gaseous FeS⁻, sextet, anion of: iron monosulfide
functional: PBE0-D3(BJ)//ωB97X-D3(BJ)
remark: the quartet is spin-contaminated, so the true gap may differ much; a ground state's spin is unsure
electronic energy of the quartet relative to the sextet: 0.15 eV

surface ring cyclo[CCHCH2CHCHCHCHCH] on Si-terminated IrSi(011) (in the setting with b < a < c)
functional: optB88-vdW//rev-vdW-DF2
remark: the same calculation in rev-vdW-DF2 missed its lab check
ΔEf [CH4(g)/H2(g) reference]: 8.51 eV

CaHfO3 perovskite, epitaxial (111) film, +2% in-plane biaxial strain, P21/c symmetry, axes apc ≤ bpc ≤ cpc
functional: LDA
remark: the same calculation in PBEsol on the r2SCAN+rVV10 structure missed its lab check
optical dielectric constant along the a axis: 4.49
ε∞ along b: 4.49
clamped-ion dielectric constant in the c direction: 4.43

near-interface Si dangling bond with two C and one N back-bonds at nitrided SiO2 on 4H-SiC(11-20), 0.6 Å into the 4H-SiC from interface 2, total charge +1, reaction: Si-H → bare Si + H in a nearby bond
functional: r²SCAN
remark: one path at one site in one model; an end point may not be fully relaxed; only H's modes are counted; the same calculation in HSE06 missed its lab check
zero-point energy of the transition state minus that of the reactant state, with hydrogen: -0.080 eV
zero-point correction to the forward migration or reaction barrier for ²H: -0.057 eV
zero-point shift of the backward barrier, protium: -0.101 eV
zero-point contribution to the barrier of the back reaction with deuterium: -0.071 eV
ZPE correction to the reaction energy (H): 0.020 eV
zero-point vibrational energy (ZPVE) correction to the energy of reaction, deuterium case: 0.014 eV

scission of surface-bound AlH(CH3)2F into surface-bound AlH(CH3)F and CH3 on the Al/Ir termination of IrAl(110)
functional: optB88-vdW//rev-vdW-DF2
remark: the same calculation in rev-vdW-DF2 missed its lab check; a bond is so stretched that an adsorbate may be little more than its pieces
reaction barrier measured from the adsorbed reactant: 0.27 eV

InGaZnO4 (amorphous), O atom (bonded to 1 In, 1 Ga and 2 Zn at 1.87 to 2.18 Å), quenched, defect-free, sample ID 5
functional: r²SCAN
remark: such values missed their lab check; a learned potential made the glass
¹⁷O quadrupole coupling C_Q (eQV_zz/h): -1.75 MHz
asymmetry parameter of the nuclear quadrupole interaction: 0.88

gas-phase reaction PMe2Et → PMe2 + Et
functional: CCSD(T)//PBE0-D3(BJ)
BDE at 298 K: 297.1 kJ/mol

Si(111), with one H on each top Si atom, ordered monolayer of the alkene C4H8 (Si-H* + R-CH=CH2 → Si-CH2CH2R*, R = ethyl), 3.91 molecules per nm², 2 per cell
functional: optB88-vdW on rev-vdW-DF2 geometries
remark: not checked against measurements
grafting energy per molecule from the vapour onto the ungrafted surface (favourable when negative): -1.61 eV

gas-phase insertion Pt(MeCp)(CH3)3 + SiH2 → Pt(SiH2CH3)(MeCp)(CH3)2
functional: ωB97M-V//ωB97X-D3(BJ)
remark: this method missed its lab check on activation energies; a lower saddle may exist
singlet TS enthalpy relative to isolated reactants (T = 298 K): 11.1 kJ/mol

HfO2:Mg (Pca2₁, 6.25% cation-site substitution, 3.12% of O sites vacant for charge balance), zero stress, one Hf30Mg2O62 SQS supercell, best unconstrained minimum-energy path found for switching 32 f.u.
functional: LDA
remark: not checked against measurements
ferroelectric switching energy barrier: 32.8 meV per formula unit

amorphous Si3N4 with 4.3 NH2 and 4.3 NH per nm², reaction N-H* + Hf(NMe2)4 → N-Hf(NMe2)3* + HNMe2 (first ligand exchange), 1.16 nm² cell
functional: RPBE//r2SCAN+rVV10
remark: not checked against measurements; one patch of a glass that a learned potential made
reaction energy at the most stable site found, from separated reactants to separated products: 0.88 eV

tetragonal TiBaO3 in P4mm, tetragonal, tin replacing barium, growth conditions chosen to minimise the dopant's formation energy, chemical potentials of 0 eV (Sn) and -4.07 eV (Ba) referenced to the elements
functional: r2SCAN with HSE06 band edges
remark: the perfect host is probably unstable at 0 K; not checked against measurements
defect formation energy at the valence band maximum (q = +2): -2.47 eV
defect formation energy at the valence band maximum (q = +1): -1.03 eV
defect formation energy at the valence band maximum (q = 0): 0.64 eV
ΔHf (EF = E_VBM + Eg/2): 0.62 eV

4H-SiC(000-1) that is otherwise covered with H, reaction SiH2(g) + CH3* → CH2(SiH3)* (insertion in a surface bond) at a surface C atom, neighbouring C capped by H, 0.98 nm² simulation cell
functional: ωB97M-V//r2SCAN+rVV10
remark: not checked against measurements; a structure isn't fully relaxed
apparent activation energy (TS relative to the separated reactants): 0.71 eV

O adatom on Ru(0001) precovered with 7.9 CO per nm², supercell area of 1.02 nm²
functional: rev-vdW-DF2
net Bader charge of the adsorbate: -0.84 e
work function change upon adsorption, ΔΦ: 0.26 eV
harmonic ν_max of the adsorbate: 467 1/cm

α-Al2O3 in R-3c, Ru on Al's site, net spin 1 μB at charge -2 and 2 μB at charge -3, in a metastable form at charge -2
functional: HISS
remark: one charge is never the lowest (negative U); the carrier changes its orbital on the way; such barriers missed their lab check, and real ones can be far lower
ΔEb for electron capture, q = -2 (classical, from potential energy curves along the configuration coordinate): 0.05 eV
Marcus-theory energy barrier to electron capture, initial charge -2: 0.04 eV

the second intermediate in the aqueous cleavage of the Si-Ge bond of SiH3-GeH3 (a cluster model of SiGe) by HF2⁻, 3 further explicit waters, etchant at 1 mol/L, associative path; at this point: with the bond broken and a new group on the center
functional: B3LYP-D4/C-PCM
Si–Ge distance to the leaving group: 4.170 Å
Si-F bond length (entering group): 1.653 Å
angle between the newly formed bond and the leaving-group bond: 81 degrees

gaseous Ru(Me-amd)(CO)2⁺, singlet, cation of: dicarbonyl(N,N'-dimethylacetamidinato)ruthenium
functional: ωB97X-D3(BJ)
remark: a ground state's spin is unsure
zero-point energy correction: 4.092 eV

amorphous In-Ga-Zn oxide (In:Ga:Zn = 4:2:3), O atom (bonded to 1 In and 2 Zn; 3.11 Å from the defect) at interstitial H (charge -1; as H on metal; nearest metals In at 1.9 Å, In at 1.9 Å, Zn at 3.5 Å, Zn at 3.5 Å and In at 3.6 Å)
functional: r²SCAN
remark: not checked against measurements; a learned potential made the glass; usually not the lowest form at this charge; includes a lasting rearrangement of the glass; without the cell's charged background, about 0.2 eV higher per unit of positive charge; with the core hole its sign may differ
initial-state O 1s core-level binding energy shift relative to the O average in the defect-free film: -0.29 eV
initial-state chemical shift of the O 1s XPS binding energy from the same atom's defect-free value: 0.16 eV

gaseous tricarbonyl(2,3-dimethylbutadiene)ruthenium (Ru(dmbd)(CO)3), C atom (bonded to 3 H and C; one of 2 alike), isolated gas-phase molecule
functional: HSE06 ΔSCF on r2SCAN+rVV10 geometries
remark: its lab check passed, but lacked some of these elements
C 1s BE (vs. E_vac, one-point calibration to experiment): 290.90 eV
carbon 1s core-electron binding energy shift (ΔCEBE) from C bonded to 4 H in gaseous CH4: 0.06 eV

Cr_Mo with an adjacent S vacancy in freestanding single-layer 2H-MoS2
functional: rev-vdW-DF2
remark: its spin or shape changed in this method; not checked against measurements
formation energy when neutral (from bcc Cr, bcc Mo and α-S): 3.51 eV

Si0.5Ge0.5(100)-p(2×2) (clean, asymmetric-dimer model), surface Ge atom (bonded to Si and 2 Ge, and to Si of the adsorbate; 0.3 Å below the adsorbate-free surface's top heavy atom) beside reacted SiMe3Cl (split into C3H9Si (on Ge) and Cl (on Si)), surface concentration Γ = 0.82 nm⁻²
functional: r2SCAN on r2SCAN+rVV10 geometries
remark: one random arrangement of the alloy; other products may be lower
Bader charge on Ge in the ground state: -0.27 e
Bader atomic charge q(Ge) in the core-hole final state, hole charge counted: -0.75 e

hydroxylated m-HfO2(-111) with terminal and bridging OH coverages of 2.3 and 2.3 nm⁻², surface O atom (bonded to 3 Hf, and to Hf of the adsorbate; 1.5 Å below the adsorbate-free surface's top heavy atom) beside the adsorbed product of the step O-H* + HfCl4 → O-HfCl3* + HCl, surface concentration Γ = 0.76 nm⁻²
functional: r2SCAN on r2SCAN+rVV10 geometries
remark: the product may have lower forms
Bader charge on O in the ground state: -1.33 e
Bader atomic charge q(O) in the core-hole final state, hole charge counted: -0.82 e

product complex of the gas-phase ligand exchange Mo(N(CH3)2)4 + BH3 → MoH(N(CH3)2)3 + BH2N(CH3)2, total electron spin 0
functional: r2SCAN-D4//ωB97X-D3(BJ) (ωB97X-V for some structures)
remark: not checked against measurements
ΔH(298 K) relative to separated reactants: -145.1 kJ/mol

the reaction 2 RuAl(s) + AlH(CH3)2(g) → Ru2Al3(s) + 1/4 C(s) + 7/4 CH4(g)
functional: r2SCAN+rVV10//rev-vdW-DF2
remark: this method missed its lab check, putting depositions too far uphill
reaction energy (electronic): -2.65 eV
Gibbs free energy change at 200 °C for gaseous reactants and products each at 1 bar: -2.59 eV
Gibbs free energy change at 300 °C for gaseous reactants and products each at 1 bar: -2.61 eV
Gibbs free energy change at 400 °C for gaseous reactants and products each at 1 bar: -2.62 eV